{"compound": "SiO2 on the polar faces of 4H-SiC", "system": "C atom (bonded to 4 Si at 1.85 to 1.90 Å; 3.4 Å from the defect's centre; 0.7 Å into the 4H-SiC from the interface at the C face (000-1) of 4H-SiC) at interstitial H (charge -1; 1.7 Å into the amorphous SiO2 from the interface at the C face (000-1) of 4H-SiC) in a stack", "method": "HSE06", "remark": "one small model of the interface; atoms move off their sites", "q_C (IAO, ground state) [e]": -1.11}